InₓAl₁₋ₓSb (x = 0.625)–In₀.₉₃₇₅Al₀.₀₆₂₅As₀.₁₈₇₅Sb₀.₈₁₂₅ heterointerface (substrate: InSb(001))
functional: HSE06+SOC
remark: a layer has next to no gap
conduction-band edge of In₀.₉₃₇₅Al₀.₀₆₂₅As₀.₁₈₇₅Sb₀.₈₁₂₅ above that of In₀.₆₂₅Al₀.₃₇₅Sb: -0.547 eV
valence-band edge of In₀.₆₂₅Al₀.₃₇₅Sb above that of In₀.₉₃₇₅Al₀.₀₆₂₅As₀.₁₈₇₅Sb₀.₈₁₂₅: -0.051 eV
calculated energy gap of In₀.₆₂₅Al₀.₃₇₅Sb: 0.528 eV
calculated energy gap of In₀.₉₃₇₅Al₀.₀₆₂₅As₀.₁₈₇₅Sb₀.₈₁₂₅: -0.070 eV

InₓGa₁₋ₓSb (x = 0.125)–AlₓGa₁₋ₓSb (x = 0.375) heterointerface (substrate: GaSb(110))
functional: HSE06+SOC
conduction-band edge of Al₀.₃₇₅Ga₀.₆₂₅Sb above that of In₀.₁₂₅Ga₀.₈₇₅Sb: 0.364 eV
valence-band edge of In₀.₁₂₅Ga₀.₈₇₅Sb above that of Al₀.₃₇₅Ga₀.₆₂₅Sb: 0.214 eV
calculated energy gap of In₀.₁₂₅Ga₀.₈₇₅Sb: 0.470 eV
calculated energy gap of Al₀.₃₇₅Ga₀.₆₂₅Sb: 1.047 eV

InAs/In0.3125Ga0.6875Sb on InAs(001)
functional: HSE06+SOC
conduction-band edge of In₀.₃₁₂₅Ga₀.₆₈₇₅Sb above that of InAs: 0.809 eV
valence-band edge of InAs above that of In₀.₃₁₂₅Ga₀.₆₈₇₅Sb: -0.747 eV
calculated energy gap of InAs: 0.300 eV
calculated energy gap of In₀.₃₁₂₅Ga₀.₆₈₇₅Sb: 0.362 eV

BaₓSr₁₋ₓHfO₃ (x = 0.5)–BaTiO₃ heterointerface (substrate: PrScO₃(001))
functional: a dielectric-dependent hybrid+SOC
remark: this method failed a lab check: barrier for electrons
conduction-band edge of BaTiO₃ above that of Ba₀.₅Sr₀.₅HfO₃: -2.104 eV

BaTiO₃–Sr₀.₅Ca₀.₅Sn₀.₂₅Ti₀.₇₅O₃ heterointerface (substrate: BaTiO₃(001))
functional: a dielectric-dependent hybrid+SOC
remark: this method failed a lab check: barrier for electrons
conduction-band edge of Sr₀.₅Ca₀.₅Sn₀.₂₅Ti₀.₇₅O₃ above that of BaTiO₃: 0.371 eV

Ba0.5Pb0.5Zr0.5Sn0.5O3/La0.5Y0.5Sc0.75In0.25O3 on Ba0.5Pb0.5Zr0.5Sn0.5O3(001)
functional: a dielectric-dependent hybrid+SOC
remark: this method failed a lab check: barrier for electrons
conduction-band edge of La₀.₅Y₀.₅Sc₀.₇₅In₀.₂₅O₃ above that of Ba₀.₅Pb₀.₅Zr₀.₅Sn₀.₅O₃: 1.467 eV

KTaₓSb₁₋ₓO₃ (x = 0.75)–NaNbO₃ heterointerface (substrate: KTa₀.₇₅Sb₀.₂₅O₃(001))
functional: a dielectric-dependent hybrid+SOC
remark: this method failed a lab check: barrier for electrons
conduction-band edge of NaNbO₃ above that of KTa₀.₇₅Sb₀.₂₅O₃: -0.559 eV

InₓAl₁₋ₓP (x = 0.3125)–AlAs₁₋ₓPₓ (x = 0.625) heterointerface (substrate: GaAs(001))
functional: HSE06+SOC
conduction-band edge of AlAs₀.₃₇₅P₀.₆₂₅ above that of In₀.₃₁₂₅Al₀.₆₈₇₅P: -0.138 eV
valence-band edge of In₀.₃₁₂₅Al₀.₆₈₇₅P above that of AlAs₀.₃₇₅P₀.₆₂₅: -0.053 eV
calculated energy gap of In₀.₃₁₂₅Al₀.₆₈₇₅P: 2.087 eV
calculated energy gap of AlAs₀.₃₇₅P₀.₆₂₅: 1.895 eV

YScO3/K0.5Na0.5TaO3 on K0.5Na0.5TaO3(001)
functional: a dielectric-dependent hybrid+SOC
remark: this method failed a lab check: barrier for electrons
conduction-band edge of K₀.₅Na₀.₅TaO₃ above that of YScO₃: -2.923 eV

Si0.125Ge0.875/Ge on Ge(110)
functional: HSE06+SOC
conduction-band edge of Ge above that of Si₀.₁₂₅Ge₀.₈₇₅: 0.038 eV
valence-band edge of Si₀.₁₂₅Ge₀.₈₇₅ above that of Ge: -0.088 eV
calculated energy gap of Si₀.₁₂₅Ge₀.₈₇₅: 0.767 eV
calculated energy gap of Ge: 0.716 eV

InₓAl₁₋ₓAs (x = 0.375)–InₓAl₁₋ₓAs (x = 0.5625) heterointerface (substrate: InP(001))
functional: HSE06+SOC
conduction-band edge of In₀.₅₆₂₅Al₀.₄₃₇₅As above that of In₀.₃₇₅Al₀.₆₂₅As: -0.255 eV
valence-band edge of In₀.₃₇₅Al₀.₆₂₅As above that of In₀.₅₆₂₅Al₀.₄₃₇₅As: -0.063 eV
calculated energy gap of In₀.₃₇₅Al₀.₆₂₅As: 1.611 eV
calculated energy gap of In₀.₅₆₂₅Al₀.₄₃₇₅As: 1.293 eV

AlN–AlₓGa₁₋ₓN (x = 0.8125) heterointerface (substrate: Al₀.₈₁₂₅Ga₀.₁₈₇₅N(0001))
functional: HSE06+SOC
conduction-band edge of Al₀.₈₁₂₅Ga₀.₁₈₇₅N above that of AlN: -0.365 eV
calculated energy gap of AlN: 5.531 eV
calculated energy gap of Al₀.₈₁₂₅Ga₀.₁₈₇₅N: 5.086 eV

SrTiO₃–BaTiO₃ heterointerface (substrate: SrTiO₃(001))
functional: a dielectric-dependent hybrid+SOC
remark: this method failed a lab check: barrier for electrons
conduction-band edge of BaTiO₃ above that of SrTiO₃: -0.174 eV

Si₁₋ₓGeₓ (x = 0.03125)–Si₁₋ₓGeₓ (x = 0.25) heterointerface (substrate: Si₀.₂₅Ge₀.₇₅(001))
functional: HSE06+SOC
conduction-band edge of Si₀.₇₅Ge₀.₂₅ above that of Si₀.₉₆₈₇₅Ge₀.₀₃₁₂₅: 0.177 eV
valence-band edge of Si₀.₉₆₈₇₅Ge₀.₀₃₁₂₅ above that of Si₀.₇₅Ge₀.₂₅: -0.102 eV
calculated energy gap of Si₀.₉₆₈₇₅Ge₀.₀₃₁₂₅: 0.629 eV
calculated energy gap of Si₀.₇₅Ge₀.₂₅: 0.704 eV

β-Al1.25In0.5Ga0.25O3/β-Al0.5Ga1.5O3 on β-Ga2O3(001)
functional: a dielectric-dependent hybrid+SOC
conduction-band edge of β-Al₀.₅Ga₁.₅O₃ above that of β-Al₁.₂₅In₀.₅Ga₀.₂₅O₃: -0.094 eV
calculated energy gap of β-Al₁.₂₅In₀.₅Ga₀.₂₅O₃: 5.597 eV
calculated energy gap of β-Al₀.₅Ga₁.₅O₃: 5.391 eV

SrHfO₃–KTaO₃ heterointerface (substrate: SrHfO₃(001))
functional: a dielectric-dependent hybrid+SOC
remark: this method failed a lab check: barrier for electrons
conduction-band edge of KTaO₃ above that of SrHfO₃: -2.356 eV

LaAl0.25Sc0.75O3/PbSnO3 on LaAl0.25Sc0.75O3(001)
functional: a dielectric-dependent hybrid+SOC
remark: this method failed a lab check: barrier for electrons
conduction-band edge of PbSnO₃ above that of LaAl₀.₂₅Sc₀.₇₅O₃: -2.726 eV

AlSb–AlₓGa₁₋ₓSb (x = 0.375) heterointerface (substrate: Al₀.₁₈₇₅Ga₀.₈₁₂₅Sb(001))
functional: HSE06+SOC
conduction-band edge of Al₀.₃₇₅Ga₀.₆₂₅Sb above that of AlSb: -0.138 eV
valence-band edge of AlSb above that of Al₀.₃₇₅Ga₀.₆₂₅Sb: -0.281 eV
calculated energy gap of AlSb: 1.473 eV
calculated energy gap of Al₀.₃₇₅Ga₀.₆₂₅Sb: 1.055 eV

β-(AlₓGa₁₋ₓ)₂O₃ (x = 0.125)–β-Ga₂O₃ heterointerface (substrate: β-Al₀.₇₅Ga₁.₂₅O₃(−201))
functional: a dielectric-dependent hybrid+SOC
conduction-band edge of β-Ga₂O₃ above that of β-Al₀.₂₅Ga₁.₇₅O₃: -0.176 eV
calculated energy gap of β-Al₀.₂₅Ga₁.₇₅O₃: 5.419 eV
calculated energy gap of β-Ga₂O₃: 5.210 eV

GaSb–In₀.₇₅Al₀.₁₈₇₅Ga₀.₀₆₂₅As heterointerface (substrate: GaSb(110))
functional: HSE06+SOC
conduction-band edge of In₀.₇₅Al₀.₁₈₇₅Ga₀.₀₆₂₅As above that of GaSb: -0.802 eV
valence-band edge of GaSb above that of In₀.₇₅Al₀.₁₈₇₅Ga₀.₀₆₂₅As: 0.639 eV
calculated energy gap of GaSb: 0.593 eV
calculated energy gap of In₀.₇₅Al₀.₁₈₇₅Ga₀.₀₆₂₅As: 0.430 eV

GaP0.875Sb0.125/AlAs0.25P0.75 on AlAs0.25P0.75(110)
functional: HSE06+SOC
conduction-band edge of AlAs₀.₂₅P₀.₇₅ above that of GaP₀.₈₇₅Sb₀.₁₂₅: -0.498 eV
valence-band edge of GaP₀.₈₇₅Sb₀.₁₂₅ above that of AlAs₀.₂₅P₀.₇₅: 0.804 eV
calculated energy gap of GaP₀.₈₇₅Sb₀.₁₂₅: 1.811 eV
calculated energy gap of AlAs₀.₂₅P₀.₇₅: 2.117 eV

Si₁₋ₓGeₓ (x = 0.25)–Si₁₋ₓGeₓ (x = 0.375) heterointerface (substrate: Si₀.₇₅Ge₀.₂₅(001))
functional: HSE06+SOC
conduction-band edge of Si₀.₆₂₅Ge₀.₃₇₅ above that of Si₀.₇₅Ge₀.₂₅: 0.081 eV
valence-band edge of Si₀.₇₅Ge₀.₂₅ above that of Si₀.₆₂₅Ge₀.₃₇₅: -0.126 eV
calculated energy gap of Si₀.₇₅Ge₀.₂₅: 1.020 eV
calculated energy gap of Si₀.₆₂₅Ge₀.₃₇₅: 0.976 eV

Si0.875Ge0.125/Si0.1875Ge0.8125 on Si(001)
functional: HSE06+SOC
conduction-band edge of Si₀.₁₈₇₅Ge₀.₈₁₂₅ above that of Si₀.₈₇₅Ge₀.₁₂₅: 0.267 eV
valence-band edge of Si₀.₈₇₅Ge₀.₁₂₅ above that of Si₀.₁₈₇₅Ge₀.₈₁₂₅: -0.718 eV
calculated energy gap of Si₀.₈₇₅Ge₀.₁₂₅: 1.022 eV
calculated energy gap of Si₀.₁₈₇₅Ge₀.₈₁₂₅: 0.571 eV

β-Al₀.₂₅In₀.₂₅Ga₁.₅O₃–β-Al₀.₅In₀.₂₅Ga₁.₂₅O₃ heterointerface (substrate: β-Al₀.₅In₀.₂₅Ga₁.₂₅O₃(010))
functional: a dielectric-dependent hybrid+SOC
conduction-band edge of β-Al₀.₅In₀.₂₅Ga₁.₂₅O₃ above that of β-Al₀.₂₅In₀.₂₅Ga₁.₅O₃: 0.234 eV
calculated energy gap of β-Al₀.₂₅In₀.₂₅Ga₁.₅O₃: 4.974 eV
calculated energy gap of β-Al₀.₅In₀.₂₅Ga₁.₂₅O₃: 5.135 eV